* substrate-free HfO2 film with a thickness of 12 cation layers, cut parallel to the (011) plane of the polar Pca21 crystal, polar axis c, with 1 × (F⁻ added on the positive face and O replaced by F on the negative face) per 37 Å² cell: r2SCAN+rVV10 (remark: not checked against measurements) average net cation charge from Bader analysis in cation layer 1, counted from the face with positive bound charge 2.63 e, average net cation charge from Bader analysis in cation layer 2, counted from the face with positive bound charge 2.64 e, average net cation charge from Bader analysis in cation layer 3, counted from the face with positive bound charge 2.66 e, average net cation charge from Bader analysis in cation layer 4, counted from the face with positive bound charge 2.66 e, average net cation charge from Bader analysis in cation layer 5, counted from the face with positive bound charge 2.66 e, average net cation charge from Bader analysis in cation layer 6, counted from the face with positive bound charge 2.66 e
* substrate-free Hf0.5Zr0.5O2 film with a thickness of 6 cation layers, cut parallel to the (101) plane of the polar Pca21 crystal, polar axis c, Hf and Zr in alternate planes, with 3 H2O taken up on each face and 1 × (H⁺ taken off on the positive face and H⁺ added on the negative face) per 37 Å² cell: r2SCAN+rVV10 (remark: not checked against measurements) average net cation charge from Bader analysis in cation layer 1, counted from the face with positive bound charge 2.67 e, average net cation charge from Bader analysis in cation layer 2, counted from the face with positive bound charge 2.68 e, average net cation charge from Bader analysis in cation layer 3, counted from the face with positive bound charge 2.67 e, average net cation charge from Bader analysis in cation layer 4, counted from the face with positive bound charge 2.67 e, average net cation charge from Bader analysis in cation layer 5, counted from the face with positive bound charge 2.68 e, average net cation charge from Bader analysis in cation layer 6, counted from the face with positive bound charge 2.67 e
* substrate-free ZrO2 film with a thickness of 3 cation layers, cut parallel to the (100) plane of the polar Pca21 crystal, polar axis c, bare: r2SCAN+rVV10 (remark: not checked against measurements; the film left that phase as it relaxed, and what it became depends on the search) average cation Bader charge in cation layer 1 from the surface (averaged over both surfaces) 2.60 e, average cation Bader charge in cation layer 2 from the surface (averaged over both surfaces) 2.66 e
* substrate-free brookite-type TiO2 film ((001) orientation, 6 cation layers), indexed on a 9.2 × 5.4 × 5.1 Å cell, with 1 NH3 taken up on each face per 50 Å² cell: r2SCAN+rVV10 (remark: not checked against measurements) average cation Bader charge in cation layer 1 from the surface (averaged over both surfaces) 2.28 e, average cation Bader charge in cation layer 2 from the surface (averaged over both surfaces) 2.34 e, average cation Bader charge in cation layer 3 from the surface (averaged over both surfaces) 2.35 e
* unsupported (010) nanosheet of 5 cation layers taken from the θ polymorph of Al2O3 (C2/m), indexed on a 11.8 × 2.9 × 5.6 Å cell, bare: r2SCAN+rVV10 (remark: not checked against measurements; it may have no barrier to the lower form; only metastable) average net cation charge from Bader analysis in cation layer 1, counted from the termination with the higher vacuum level 2.48 e, average net cation charge from Bader analysis in cation layer 2, counted from the termination with the higher vacuum level 2.49 e, average net cation charge from Bader analysis in cation layer 3, counted from the termination with the higher vacuum level 2.50 e, average net cation charge from Bader analysis in cation layer 4, counted from the termination with the higher vacuum level 2.50 e, average net cation charge from Bader analysis in cation layer 5, counted from the termination with the higher vacuum level 2.46 e